First-principles data

formula; space group; theory; result
MgTiMoP3O12; R3c; r²SCAN+U; "second-order elastic constant C11 213 GPa; second-order elastic constant C12 116 GPa; second-order elastic constant C13 88.7 GPa; second-order elastic constant C33 167 GPa; second-order elastic constant C44 55.4 GPa; second-order elastic constant C14 2.7 GPa"
Sc2N; R-3m; r2SCAN; average interband dielectric loss factor ε″ over the 800–2500 nm band 21
LaScAl; P4/nmm; r2SCAN; "colour parameter L* 80; CIELAB red-green coordinate a* 0.00; b* (CIELAB color) 3; CIE 1976 a,b chroma 4"
Y8GeP3Te3; R-3m; r²SCAN+rVV10; average interband dielectric loss factor ε″ over the 800–2500 nm band 9.4
AgZn6Ga2; Immm; r2SCAN; ρλ along the worst axis 16.4 ×10⁻¹⁶ Ω m²
AuGe4Te5; I4/mmm; r²SCAN+rVV10; bandgap calculated with spin–orbit coupling (SOC) 0.00 eV
ZnAu4Ba2Si3; P-4m2; r2SCAN; "ε_2^inter(0.5 eV) 39; ε_2^inter(0.75 eV) 31; ε_2^inter(1 eV) 29; ε_2^inter(1.25 eV) 21; ε_2^inter(1.5 eV) 16; ε_2^inter(2 eV) 18"
GaMo; P4/nmm; r2SCAN; "ε_2^inter(3 eV) 34; ε_2^inter(5 eV) 14"
InPbF4; P-1; r²SCAN with spin–orbit coupling; "spin-splitting energy ΔE (VB) 0.00 meV; spin-splitting parameter α of the valence band 0.00 eV Å; SOC-induced conduction-band spin splitting 0.00 meV; coefficient α of the linear-in-k spin splitting in the conduction band 0.00 eV Å"
Eu2BN2Cl; R-3m; r2SCAN; "spectral reflectance R(λ) at 450 nm 11 %; spectral reflectance R(λ) at 550 nm 13 %; spectral reflectance R(λ) at 633 nm 18 %; spectral reflectance R(λ) at 650 nm 18 %"
AgNi4Zr; F-43m; r2SCAN; "ε_2^inter(0.5 eV) 40; ε_2^inter(0.75 eV) 95; ε_2^inter(1 eV) 56; ε_2^inter(1.25 eV) 40; ε_2^inter(1.5 eV) 42; ε_2^inter(2 eV) 20"
Rh5ScY2B2; P4/mbm; r2SCAN; V/N 14.8 A^3/atom
Ga2PdRh; C2/m; r2SCAN; "colour parameter L* 76; CIELAB red-green coordinate a* 0.00; b* (CIELAB color) 5; CIE 1976 a,b chroma 5"
TiNiRuRh; Pmmm; r2SCAN; "shortest Ni–Rh bond length 2.61 Å; shortest Ti–Ru bond length 2.61 Å"
ScVFe2; P4/mmm; r2SCAN; "shortest V–Fe bond length 2.54 Å; shortest Sc–Fe bond length 2.80 Å"
MnLaBa2Se5; Cmc21; r²SCAN+rVV10 shifted to the HSE06 gap; "long-wavelength refractive index 3.05; ion-clamped dielectric constant 9.28; optical constant n at 589 nm 2.02; long-wavelength refractive-index anisotropy 0.142; birefringence at 589 nm 0.449; direct-transition absorption onset at α = 1 × 10⁴ cm⁻¹ 0.77 eV"